DFT results

[ωB97M-V/SMD//B3LYP-D4] second transition state for hydrolysis of the Al–As bond in the AlAs cluster model AlCl2(H2O)-AsH2 in water, 3 further explicit waters, in pure water, hydrolysis; at this point: Al-As breaks (remark: the vibrations don't confirm a saddle): Al(central)–As(leaving) Wiberg index = 0.16, IAO partial charge of the central Al = 1.20 e, q_IAO(leaving As) = 0.17 e